RbSnBr3 (space group Pm-3m) (-1% biaxial strain in the (111) plane) was studied in PBE+D3(BJ)+SOC (remark: doubtful: the gap is so narrow that the bands may be inverted), where its hole conductivity effective mass (directional harmonic mean) equals 0.041 mₑ.